Ni4Zn2AlGe in #123, (112) facet, NM calculation
functional: DFT (r2SCAN)
surface energy: 1.44 J/m²

Ba40RuBi16O15 in #107, (101) facet
functional: r2SCAN+rVV10
surface energy: 0.59 J/m²

HfSb2 in #129, (100) facet
functional: r2SCAN+rVV10
surface energy: 0.91 J/m²

Er3Cu3AlSi2 in Cmc21, (001) surface
functional: DFT (r2SCAN)
surface energy: 1.69 J/m²

Pt2B in #58, (120) facet
functional: DFT (r2SCAN)
surface energy: 1.58 J/m²

Ru2HfAl in #225, (110) facet
functional: DFT (r2SCAN)
surface energy: 2.30 J/m²

InGaAs2 in #26, (010) facet
functional: DFT (r2SCAN)
surface energy: 0.53 J/m²

Ag3AsSe4 in #31, (010) facet
functional: r2SCAN+rVV10
surface energy: 0.27 J/m²

La3SnO in #221, (111) facet
functional: r2SCAN+rVV10
surface energy: 1.12 J/m²

BaCaPd4Si4 in #123, (001) facet, another cut of the same face
functional: DFT (r2SCAN)
surface energy: 0.89 J/m²

In16Se7S16F in #6, (210) facet
functional: DFT (r2SCAN)
remark: perhaps lowered by a distortion
surface energy: 0.41 J/m²

Cr3Si4 in #139, (001) facet, NM calculation
functional: DFT (r2SCAN)
surface energy: 2.52 J/m²